Calculations on ordered Ba2.5Sr0.5Au2 (No. 12) with r2SCAN yield an elastic constant (C11) of 39.6 GPa, an elastic constant (C12) of 10.7 GPa, an elastic constant (C13) of 11.5 GPa, an elastic constant (C22) of 33.9 GPa, an elastic constant (C23) of 15.7 GPa and an elastic constant (C33) of 26.4 GPa.
Calculations on Ba3TeO6 (No. 148) with r2SCAN + SOC yield a valence spin splitting of 0.00 meV, a valence spin splitting coefficient α of 0.00 eV Å, a conduction spin splitting of 0.00 meV and a conduction spin splitting coefficient α of 0.00 eV Å.